| Formula | Symmetry | Theory | Remark | Result |
|---|---|---|---|---|
| Sr₃P₂O₈(011̄2) [R3̄m]/CuGaS₂(110) [I4̄2d] interface | - | r²SCAN+rVV10 with HSE06 band edges | - | VBM of Sr₃P₂O₈ relative to CuGaS₂ -3.00 eV; CBM of Sr₃P₂O₈ relative to CuGaS₂ 2.35 eV |
| ScAl₃N₄(010) [Cm] [wurtzite (11-20)]/Bi₂O₂Se(112) [I4/mmm] | - | r²SCAN+rVV10 | - | work of interfacial separation 1.03 J/m²; smallest cross-interface atomic separation 1.78 Å; interface dipole -0.162 eV |
| Zn0.1875Cd0.8125Se/Cd0.6875Mg0.3125S0.9375Te0.0625 on InP(001) | - | HSE06 + SOC | - | CBM of Cd₀.₆₈₇₅Mg₀.₃₁₂₅S₀.₉₃₇₅Te₀.₀₆₂₅ relative to Zn₀.₁₈₇₅Cd₀.₈₁₂₅Se 0.383 eV; VBM of Zn₀.₁₈₇₅Cd₀.₈₁₂₅Se relative to Cd₀.₆₈₇₅Mg₀.₃₁₂₅S₀.₉₃₇₅Te₀.₀₆₂₅ 0.431 eV; calculated E_g(Zn₀.₁₈₇₅Cd₀.₈₁₂₅Se) 1.46 eV; calculated E_g(Cd₀.₆₈₇₅Mg₀.₃₁₂₅S₀.₉₃₇₅Te₀.₀₆₂₅) 2.27 eV |
| Sr₃P₂O₈(011̄5) [R3̄m]/ScAl₃N₄(010) [Cm] [wurtzite (11-20)] interface | - | r²SCAN+rVV10 with HSE06 band edges | - | VBM of Sr₃P₂O₈ relative to ScAl₃N₄ -2.48 eV; CBM of Sr₃P₂O₈ relative to ScAl₃N₄ 0.0198 eV |
| NbNi/a-SiO₂ | - | DFT (r2SCAN) | a learned potential made the glass | WF_eff 4.10 eV; Φ_m,vac (separated metal slab) 4.20 eV; ideal work of separation with unrelaxed surfaces 1.50 J/m² |
| YCuS₂(100) [Pnma]/SnSe(111) [Cmcm] interface, lattice match 2 | - | r²SCAN+rVV10 with HSE06 band edges | - | VBM of YCuS₂ relative to SnSe -1.16 eV; CBM of YCuS₂ relative to SnSe 1.01 eV |
| Pca21 CoAsS(010) on I-4 Cu2ZnSnS4(100) | - | r²SCAN+rVV10 with HSE06 band edges | - | VBM of CoAsS relative to Cu₂ZnSnS₄ -0.139 eV; CBM of CoAsS relative to Cu₂ZnSnS₄ 0.316 eV |
| TiO₂(100) [P4₂/mnm]/Cs₂HgO₂(001) [I4/mmm] | - | r²SCAN+rVV10 | - | work of interfacial separation 0.310 J/m²; smallest cross-interface atomic separation 3.24 Å; interface dipole 2.49 eV |
| rhombohedral YZrN₂ | R3̄m, #166 | DFT (r2SCAN) | - | energy released on reaction with solid Cu 0.00 eV per Cu atom; relative mass increase Δm/m_0 for the first Cu uptake step 0.0 % |
| Ca₂AsI(101̄4) [R3̄m]/Ge(100) [Fd3̄m] | - | r²SCAN+rVV10 | - | work of interfacial separation 0.962 J/m²; smallest cross-interface atomic separation 2.56 Å; interface dipole -1.22 eV |
| Y₂C(0001) [R3̄m]/MoS₂(0001) [P6₃/mmc] | - | r²SCAN+rVV10 | this method failed a lab check: work of separation | work of interfacial separation 1.74 J/m² |
| SrZn₂P₂(0001) [P3̄m1]/ZrO₂(101) [P4₂/nmc] | - | r²SCAN+rVV10 | - | work of interfacial separation 0.788 J/m²; smallest cross-interface atomic separation 2.00 Å; interface dipole 0.345 eV |
| NbN(100) [Fm3̄m]/BaZrO₃(100) [Pm3̄m] | - | r²SCAN+rVV10 | this method failed a lab check: work of separation | work of interfacial separation 2.28 J/m² |
| PbTiO₃(100) [P4mm]/Cu₂O(110) [Pn3̄m] | - | r²SCAN+rVV10 | - | smallest cross-interface atomic separation 1.87 Å |
| Nb(100) [Im3̄m]/HfO₂(100) [Pca2₁] interface | - | r²SCAN+rVV10 with HSE06 band edges | this method failed a lab check: a barrier's change between two metals on one substrate | electron injection barrier 1.46 eV; hole injection barrier 4.58 eV |
| Al(111) [Fm3̄m]/BaSnF₆(112̄0) [R3̄] | - | r²SCAN+rVV10 | this method failed a lab check: work of separation | work of interfacial separation 0.274 J/m² |